First-principles data

DFT-PBEsol gives tetragonal CaNiN (calcium nickel nitride) (space group P42/mmc) a phonon-limited resistivity at 77 K by Ziman's formula of 0.36 μΩ cm, a rise of the phonon-limited resistivity with temperature at 300 K of 0.45 % per K and a resistivity at 300 K of a square wire 8 nm wide of 5.8 μΩ cm.